Calculated properties

A Co atom (bonded to 7 C, and to 2 Co of the surface) of intact adsorbed CoCp(CO)2 on pristine Co(0001) (adsorbed at an areal density of 1.19/nm²) was studied in PBEsol ΔSCF on r2SCAN+rVV10 geometries (remark: its lab check passed, but had no case like this; its calibration, in a metal, may not carry over; less sure for a transition metal in a compound), where its Co 2p3/2 binding energy (referenced to the Fermi level, calibrated to one measured line) equals 779.14 eV.